{"formula": "rock-salt GaSb", "xc": "PBEsol", "electronic DOS in a window of about ±0.4 eV centered on the Fermi energy [states/eV per atom]": 0.525}
{"formula": "Al4Co2Ni3Ti", "sg": "P4mm, no. 99", "case": "Zn-for-Al substitution (ZnAl) (site 2 of 4), x_Zn = 25%", "xc": "BLYP", "electronic DOS in a window of about ±0.4 eV centered on the Fermi energy [states/eV per atom]": 0.688}
{"formula": "BaPd2InAl", "sg": "Cmme", "case": "La substituting for Ba, 1 in 6", "xc": "r²SCAN", "electronic DOS in a window of about ±0.4 eV centered on the Fermi energy [states/eV per atom]": 0.515}
{"formula": "AuFe2Hf5", "sg": "I4/mcm, no. 140", "case": "Zr-for-Hf substitution (ZrHf) (14-fold site), site fraction 1/20", "xc": "rev-vdW-DF2", "electronic DOS in a window of about ±0.4 eV centered on the Fermi energy [states/eV per atom]": 0.884}